| formula | symmetry | case | functional | remark | result |
|---|---|---|---|---|---|
| Zr-doped Σ9 (221)[1-10] symmetric tilt grain boundary of fcc Cu | - | substituting for Cu 2.2 Å from the boundary plane, one solute atom per 0.77 nm² | r2SCAN | this method missed its lab check | dopant or impurity segregation energy, bulk Cu substitutional site as zero (negative if trapped) -0.25 eV |
| the reaction BH2OH* → BH2* + OH* on W(110) | - | - | rev-vdW-DF2 | this method missed its lab check | forward barrier Ea,fwd, referenced to the adsorbed reactant 0.67 eV; Ea,app (from the gas-phase reactant) -1.67 eV |
| gas-phase reaction AlH3(py) → AlH3 + pyridine | - | py: pyridine | PBE0-D3(BJ) | this method missed its lab check | BDE_298 128.9 kJ mol⁻¹; reaction entropy at 298 K and 1 bar 125 J/(mol K) |
| cubic Y2O3 | Ia-3 | vacancy of O next to a vacancy of O, in its lowest form at each charge | DD-r²SCAN | a doubtful electronic state; not checked against measurements | E(0/+) - E_VBM 5.38 eV; pressure coefficient of the energy separation from the VBM up to the (+1/0) level 4 meV/GPa; pressure coefficient of EC − ε(+1/0) 26 meV/GPa |
| monoclinic HfO2(-111) with hydroxyl coverages of 2.3 OH/nm² (terminal) and 2.3 OH/nm² (bridging) | - | reaction O-H* + (O)2Hf(NMe2)2* → (O)3Hf(NMe2)* + HNMe2 (later ligand exchange; following O-H* + Hf(NMe2)4 → O-Hf(NMe2)3* + HNMe2 and then O-H* + O-Hf(NMe2)3* → (O)2Hf(NMe2)2* + HNMe2; the grafted Hf is bonded to four O of the surface), 1.31 nm² cell | r²SCAN+rVV10 | not checked against measurements; the initial surface has a lower form | overall reaction energy to separated products, best site found 0.95 eV |
| L12 Al3Sc | Pm-3m | Ge on Sc's site | RPBE | not checked against measurements | isotropic elastic dipole (positive for lattice expansion) 1.3 eV |
| low quartz (silica) | - | scandium atom occupying a silicon lattice site, charge 0, spin 1/2, about C1 symmetry, nucleus: Si with 4 O at 1.60 to 1.63 Å, 4.17 Å from the atom with the most spin | HSE06 | HSE06, which gave the structure, may spread the hole too far | Voronoi spin population of the atom 0.000 electrons |
| layered hexagonal (held flat) AlN with In on 8.33% of the cation sites | - | clamped to the wurtzite phase's (0001) plane at +2% biaxial strain, one quasi-random Al44In4N48 cell | HSE06 on r²SCAN+rVV10 geometries | not checked against measurements | energy relative to the wurtzite film 324.1 meV per formula unit |
| an extra La atom in amorphous Ga2O3 | - | charge +3, mean over cells' lowest sites | r2SCAN | this method missed its lab check; a learned potential made the glass | minimum interatomic distance to La 2.30 Å |
| gaseous Si(O)H2 | - | name: dihydridooxosilicon | ωB97M-V//ωB97X-D3(BJ) | - | energy of the optimised anion relative to the vertically formed anion -0.42 eV |
| 4H polytype of SiC (P6₃mc) with aluminum substituted for 2.08% of its silicon atoms (1.0×10²¹ dopants per cm³) | - | periodic array of neutral dopants, site beside 4 C (hexagonal), at the undoped r2SCAN lattice, site symmetry 3m, no spin-orbit coupling | TASK on r²SCAN geometries | not checked against measurements; another form is close in energy, and other methods may prefer it | rigid-band EV − EF of the undoped host at the same hole density 0.168 eV; rigid-band density of states at the Fermi level of the undoped host at the same hole concentration 9e+21 per eV per cm³ |
| bare Mo(110) slab | - | MoO2Cl2 adsorbed on a full inhibitor layer of pivalic acid (bound by tBuCOOH → C5H9O* + O* + ½ H2; 2.6 per nm²), 1.54 nm² cell | optB88-vdW//r²SCAN+rVV10 | not checked against measurements; it binds more strongly between the inhibitors | E_ads of the molecule (negative = bound) -0.53 eV |